PBEsol predicts that a neutral vacancy on the carbon sublattice (site 3 of 4) in Zr₃Ta₅C₈ [C2/m] (48-atom supercell) has a DOS within ~0.4 eV of EF of 0.252 states/eV per atom.
rev-vdW-DF2 predicts that a neutral vacancy on the barium sublattice in Ba₂As [Fm3̄m] (supercell size: 24 atoms, chemical potential limit: As-rich) (remark: doubtful: it includes the strain energy of another functional's geometry) has an E_f of -0.78 eV.
vdW-DF2 predicts that the SrSnS₂ (010) surface [P2₁/m] (slab thickness = 10.4 Å) has an ionization potential of 4.24 eV.
PBEsol predicts that Cl substituting for Si in C40 CrSi2 [P6222] (1 in 18) has an energy of substitution of 4.21 eV.
optB86b-vdW predicts that a neutral Ti vacancy (site 6 of 6) in Ti6PtNiSi8 [Pm] (32-atom cell, from the pure elements) (remark: doubtful: it includes the strain energy of another functional's geometry) has an E_f of 1.98 eV.
PBEsol predicts that a substitutional iron impurity at the ruthenium site (site 2 of 2) in Ru₂Si [Pnma] (1 of 16 replaced) has an energy of substitution of 0.22 eV.
r2SCAN gives LaIr2Zn2B [P4/mmm] a unit cell dimension a of 4.146 Å and a cell parameter along the c axis of 5.736 Å.
PBEsol gives a neutral zirconium-on-calcium antisite defect in Ca₆ZrSe₈ [Fm3̄m] (30-atom host supercell, chemical potentials taken from the elemental phases) (remark: doubtful) an E_f of 2.23 eV.
r²SCAN+SOC predicts that YHfIr₂ [Immm] has a mean atomic volume of 18.5 Å3/atom.
OFR2 gives Ag₂Au₃In [C2] (remark: doubtful: it includes the strain energy of another functional's geometry) a ΔE_mix vs. R32 Ag₅In and R32 Au₅In of -44.76 meV atom⁻¹.
SCAN+rVV10 predicts that a neutral vacancy on the phosphorus sublattice (site 1 of 3) in Al₇P₆As [Imm2] (28-atom supercell) (remark: doubtful) has a theoretical largest Eg near the Fermi energy of 0.356 eV.
rVV10 gives MgPb2I6 [C2/m] a conduction-band effective mass of 0.37 mₑ.
r2SCAN predicts that TiMoB₄ [P6/mmm] has a unit cell dimension a of 3.044 Å and a cell parameter along the c axis of 6.416 Å.
r2SCAN predicts that a neutral vacancy on the zinc sublattice (site 2 of 2) in ordered Hg₀.₅Zn₀.₅Se₀.₂₅Te₀.₇₅ [P3m1] (32-atom supercell) has a theoretical largest Eg near the Fermi energy of 0.267 eV and a theoretical E_LUMO − E_HOMO of 0.000 eV.
PBEsol gives a neutral K vacancy (site 2 of 2) in K3Nb2BiO9 [P-3m1] (30-atom cell) (remark: doubtful) a total spin magnetic moment of the cell of 0.262 μ_B and a largest local magnetic moment (spin contribution) of 0.037 μ_B.
r2SCAN predicts that BiSbSi₂O₇ [C2] has a mean atomic volume of 13.5 Å3/atom.
HSE06 predicts that Ba₃MoWO₉ [R3c] has a theoretical band gap of 4.58 eV.
BEEF-vdW gives the Ir₃Rh (100) surface [I4/mmm] (slab thickness = 9.5 Å) a theoretical band gap of 0.00 eV.
HSE06 predicts that the ordered In₀.₅Al₀.₅Sb₀.₅As₀.₅ (112̄0) surface [P3m1] (slab thickness = 8.6 Å) has an ionization potential of 5.45 eV.
rVV10 gives a 2D sheet of germanium(II) iodide [R3̄m] (number of layers: 1) an energy of cleavage of 0.28 J/m^2.
SG4 predicts that Ca₃Sn [P6₃/mmc] has a DOS within ~0.4 eV of EF of 0.446 states/eV per atom.
PBEsol gives the Sn₂OFBr (110) surface [Cmme] (slab thickness = 7.7 Å) an electron affinity of 3.42 eV.
PET-OMat-S (machine-learned potential) gives a neutral vacancy on the indium sublattice in Mg₅Rh₄In [P4/mmm] (40-atom host supercell, chemical potentials taken from the elemental phases) an E_f of 0.85 eV.
r2SCAN gives a neutral native aluminum interstitial in AgAl₇ [P4/mmm] (32-atom supercell) a DOS within ~0.4 eV of EF of 0.334 states/eV per atom.